{"formula": "orthorhombic Rb₄Al₂S₅ (rubidium aluminum sulfide)", "sg": "Pna2₁, orthorhombic", "xc": "r²SCAN+rVV10", "mean electron mass [electron masses]": 0.35}